the As6Ga5In(010) surface (Cm, #8) (6.1 Å film) was studied in DFT (LDA), where its theoretical direct band gap equals 0.589 eV.
Within DFT (PBEsol), the (11-20) surface of Mg2AsI (R3m) (8.8 Å film) is found to have a theoretical direct band gap of 1.444 eV.